| compound | space group | system | theory | remark | result |
|---|---|---|---|---|---|
| Hf5Si4 | P-31m | neutral Hf vacancy (V_Hf) (8-fold site), 54-atom simulation cell | HSE12s | - | density of states N(E) averaged over approximately E_F ± 0.4 eV 0.375 states/eV per atom |
| Fr2Zn2Te3(0 1 0) slab | C2/m | 11.2 Å thick film | HSE12s | doubtful: the cell's symmetry or starting geometry may have kept it from a lower structure | theoretical energy gap 2.1 eV |
| Na5GaGe2 | P21/m | neutral antisite Ga on the Na sublattice (Ga_Na) (12-fold site), 32-atom simulation cell, with respect to the elemental phases | DFT-HSE06 | doubtful: it includes the strain energy of another functional's geometry | E_form 0.9 eV |
| Au4Hf2ZrSn4 | Fmm2 | Sn-site In (In_Sn) (site 1 of 2), on 1 of 12 sublattice sites | DFT-HSE06 | doubtful: it includes the strain energy of another functional's geometry | substitution energy E_sub 0.6 eV |
| HfMnRhGe | F-43m | - | DFT-HSE06 | - | lattice parameter along the a axis 6.133 Å; ρ 11.78 g/cc; avg. NN distance r_NN 2.655 Å; average nearest-neighbor distance around Hf (CN = 8) 2.655 Å |
| TaAu2 | Cmmm | - | DFT-PBEsol | - | average volume per atom 17 Å³ per atom |
| GaAlSSe2 | Cc | - | DFT-PBEsol | - | electron effective mass 0.21 mₑ |
| RuCuGa2 | P4/mmm | - | TM | doubtful: it includes the strain energy of another functional's geometry | formation enthalpy -0.3 eV/atom |
| RbSr2TaO5 | Immm | (010) surface, 12.5 Å film | r2SCAN+rVV10 | - | theoretical minimum direct band gap 2.384 eV |
| strontium orthosilicate(0 1 0) slab | Fddd | 12.7 Å thick film | DFT-HSE06 | - | EA 2.0 eV |
| CoNiAl6 | R3m | neutral antisite Al on the Ni sublattice (Al_Ni), 32-atom simulation cell | PBEsol+DMFT | - | highest long-lived on-site d-electron moment in the paramagnetic (PM) phase 0.637 μ_B; max. instantaneous d moment 1.516 μ_B |
| Nb8AsP7 | Cmm2 | neutral antisite As on the Nb sublattice (As_Nb) (site 2 of 5), 32-atom simulation cell, with respect to the elemental phases | DFT-PBEsol | - | E_form 4.6 eV |